1. Ti(NH)F4 adsorbed on N/Ti-terminated TiN(100): rev-vdW-DF2 smallest bond length between Ti of the adsorbate and N of the surface 2.25 Å, shortest titanium-titanium bond from adsorbate to surface 3.00 Å, smallest bond length between F of the adsorbate and Ti of the surface 1.97 Å, smallest bond length between N of the adsorbate and Ti of the surface 1.98 Å, longest Ti-F bond length in the adsorbate 2.12 Å, r(Ti–N) within the adsorbate 1.85 Å